Calculated properties

Q: What does r²SCAN+rVV10 give for a single Hf atom adsorbed on a free-standing 1H-MoS2 monolayer containing one substitutional Nb at one Mo site (at the transition state for passing through)?
A: The shortest Hf-Nb distance is 2.86 Å and the deformation energy of the sheet is 7.86 eV.